DFT results

tetragonal zirconia | G0W0 from r²SCAN | theoretical excess of the least direct gap over the band gap by G0W0, before the exciton 0.09 eV
AgBi3 (space group Im-3m) | r²SCAN+rVV10 | energy of formation 0.2 eV/atom
KHgAs (space group P6_3/mmc) | r²SCAN+rVV10 | bulk modulus 32 GPa
Sn2Ge (space group P4_2/ncm) | DFT (r2SCAN) | volume 32 Å³/atom
RhOCl (space group P6_3mc) | DFT (r2SCAN) | theoretical band gap 0.8 eV
Mn3B (space group P4_2/n) | DFT (r2SCAN) | energy of formation -0.2 eV/atom
VMo2Cr (space group Cmme) | DFT (r2SCAN) | density 8.48 g/cm³ | energy above competing phases 23 meV/atom | cohesive energy 4.93 eV/atom | states at Fermi level 0.42 per eV per atom
Hf2IrCu (space group Fm-3m) | DFT (r2SCAN) | shear modulus 52 GPa | Young's modulus 143 GPa
Sb2Si3S6 (space group P-1) | DFT (r2SCAN) | electronic permittivity by r2SCAN 6.10
Zn2ZrO4 (space group Pc) | DFT (r2SCAN) | energy of formation -2.5 eV/atom
SrNbWO6 (space group P4mm) | DFT (r2SCAN) | energy of formation -2.8 eV/atom
Rh2Si (space group Pnma) | DFT (r2SCAN) | density 9.86 g/cm³ | cohesive energy 5.93 eV/atom | states at Fermi level 0.749 per eV per atom; vs lab value: density = 9.9 g/cm³ (α-Co2Si type)
Cr3Th4N8 (space group I4/mmm), (107) slab | DFT (PBEsol) | work function 3.7 eV
BaWF8 (space group P21/c) | DFT (r2SCAN) | volume 15 Å³/atom
LiInGeAs (space group R-3m) | r²SCAN+rVV10 | net moment 0.0 μB/atom
thio-LISICON Li4GeS4 | DFT (r2SCAN) | bulk modulus 35 GPa